Task: estimate the r2SCAN meta-GGA result for monoclinic Au6 Bi3 In2 Sb1 (Pm, no. 6).
Answer: mean nearest-neighbour (NN) distance of bismuth for a coordination number of 6 3.009 angstrom and mean nearest-neighbour (NN) distance of antimony for a coordination number of 6 2.897 angstrom

Q: What does GGA-PBEsol give for monoclinic Bi1 O12 Sb3 W2 (Cm, no. 8)?
A: The mean nearest-neighbour (NN) distance of bismuth for a coordination number of 6 is 2.391 angstrom and the mean nearest-neighbour (NN) distance of antimony for a coordination number of 6 is 2.376 angstrom.

Q: What does HSE06+D3 give for monoclinic As1 Bi5 Sb2 Se4 Te8 (Pm, no. 6)?
A: The mean nearest-neighbour (NN) distance of bismuth for a coordination number of 6 is 3.074 angstrom and the mean nearest-neighbour (NN) distance of arsenic for a coordination number of 6 is 2.881 angstrom.